{"compound": "V_O with added S near the a-Al2O3/a-InGaZnO4 interface", "system": "d_int = 0.7 Å (in a-InGaZnO4, from interface #2)", "method": "hybrid DFT (HSE06)", "remark": "one site in one model; not checked against measurements", "binding energy (positive if bound) relative to a free S atom (charge +1 before and after) [eV]": 3.84, "binding energy (positive if bound) relative to a free S atom (charge 0 before and after) [eV]": 4.70}
{"compound": "(Ge)(O)(Si)Si• center plus S near the interface between HfO2/SiO2 and Si0.75Ge0.25(001) epitaxially strained to Si", "system": "depth 0.6 Å in Si0.75Ge0.25 from interface 1, upper Si0.75Ge0.25(001)/SiO2 interface", "method": "HISS", "remark": "one site in one model; the site was built around H, so may be tight; a lower structure may be missing; the passivant also bonds to other atoms; the defect moves or rebonds away from this site; not checked against measurements", "binding energy (positive if bound) relative to a free S atom (charge +1 before and after) [eV]": 3.50, "binding energy (positive if bound) relative to a free S atom (Fermi level at the VBM of Si0.75Ge0.25) [eV]": 3.50}
{"compound": "V_O with added S near the a-SiO2/a-InGaZnO4 interface", "system": "d_int = 0.8 Å (in a-InGaZnO4, from interface #1)", "method": "HISS", "remark": "one site in one model; a lower structure may be missing; includes a wider rearrangement of the stack; an unsure charge correction; not checked against measurements", "binding energy (positive if bound) relative to a free S atom (Fermi level at the VBM of amorphous InGaZnO4) [eV]": 6.40, "binding energy (positive if bound) relative to a free S atom (Fermi level at mid-gap of amorphous InGaZnO4) [eV]": 2.84}
{"compound": "V_O with added S near the a-HfO2/a-In3GaZn2O8 interface", "system": "d_int = 0.5 Å (in a-In3GaZn2O8, from interface #1)", "method": "hybrid DFT (HSE06)", "remark": "one site in one model; a lower structure may be missing; not checked against measurements", "binding energy (positive if bound) relative to a free S atom (charge +2 before and after) [eV]": 2.27}